Calculated properties

According to PBEsol, a (100)-oriented surface of rhodium sesquioxide(II) (d_slab = 14.5 Å) has an EA of 4.3 eV.
At the HSE06 level, In₂Ga₂N₃As(11-20) (R3m) (d_slab = 3.5 Å) (remark: doubtful: this k-mesh is coarse for a metal) shows an EA of 3.4 eV.
According to PBEsol, Sc₂AlNbO₇(010) (Cm) (d_slab = 13.3 Å) has an EA of 2.6 eV.
According to HISS, the (110) surface of CdHgSeTe (Pmc21) (7.7 Å film) has an EA of 4.0 eV.